Calculated properties

We ran TASK on N replacing O near the interface of an amorphous Al<sub>2</sub>O<sub>3</sub> layer on amorphous InGa<sub>3</sub>Zn<sub>2</sub>O<sub>8</sub> (6.3 Å into the amorphous InGa3Zn2O8 from interface 1) (remark: one site in one model; a metastable level in HSE06; the glass itself may hold the carrier; includes a wider rearrangement of the stack; an unsure charge correction; the same calculation in HSE06 missed its lab check) and found that its (+4/+3) charge transition level above the a-InGa<sub>3</sub>Zn<sub>2</sub>O<sub>8</sub> VBM is 2.54 eV. When Ga replacing Hf near the interface of an amorphous HfO<sub>2</sub> layer on amorphous InGa<sub>3</sub>Zn<sub>2</sub>O<sub>8</sub> (0.8 Å into the amorphous HfO2 from interface 2, at a site bonded to 6 O) is calculated with TASK (remark: one site in one model; one charge is only metastable; the same calculation in HSE06 missed its lab check), the (0/-1) charge transition level above the a-InGa<sub>3</sub>Zn<sub>2</sub>O<sub>8</sub> VBM is -0.05 eV.